{"compound": "orthorhombic ScGeSe3", "space_group": "Cmc21, #36", "system": "two-dimensional crystal, 2 layers", "method": "DFT (LDA)", "DOS within ~0.2 eV of E_F [states/eV per atom]": 0.276}
{"compound": "tetragonal CoPt", "space_group": "I41/amd, #141", "experiment": "CoPt (phase not stated): Young's modulus = 196.13 GPa (tempered after quenching, partly ordered)", "method": "DFT-PBEsol", "DOS within ~0.2 eV of E_F [states/eV per atom]": 1.120, "avg. Fermi velocity v_F [10⁵ m/s]": 3.256, "spin polarization around the Fermi energy [%]": -59.57, "G_VRH [GPa]": 101.5, "modulus of elasticity (Hill average) [GPa]": 268.5, "c11 [GPa]": 315.3}
{"compound": "(0001)-oriented trigonal Co2Pt3Ni surface", "space_group": "P-3m1, #164", "system": "12.9 Å film", "method": "r²SCAN+rVV10", "DOS within ~0.2 eV of E_F [states/eV per atom]": 0.889, "highest spin moment of any atom [μB]": 2.137}
{"compound": "(110)-oriented tetragonal Ru4PdSi5 surface", "space_group": "P4/mmm, #123", "system": "6.2 Å film", "method": "DFT-r2SCAN", "DOS within ~0.2 eV of E_F [states/eV per atom]": 0.477}
{"compound": "tetragonal ZrMnGe", "space_group": "I4/mmm, #139", "method": "DFT-PBEsol", "DOS within ~0.2 eV of E_F [states/eV per atom]": 0.724, "spin polarization around the Fermi energy [%]": 27.51, "G_VRH [GPa]": 86.76, "modulus of elasticity (Hill average) [GPa]": 219.5, "c11 [GPa]": 235.4, "c12 [GPa]": 130.6}
{"compound": "(100)-oriented tetragonal AuSn5P4 surface", "space_group": "I4/mmm, #139", "system": "5.9 Å film", "method": "DFT-r2SCAN", "remark": "doubtful", "DOS within ~0.2 eV of E_F [states/eV per atom]": 0.398}
{"compound": "tetragonal BaAl2Sn2", "space_group": "I4/mmm, #139", "method": "TASK", "DOS within ~0.2 eV of E_F [states/eV per atom]": 0.250}
{"compound": "(001)-oriented monoclinic Au4Cu2Zn3 surface", "space_group": "C2/m, #12", "system": "11.8 Å film", "method": "DFT-HSE06", "remark": "doubtful: the k-mesh, or the interpolation on it, may be too coarse", "DOS within ~0.2 eV of E_F [states/eV per atom]": 0.222}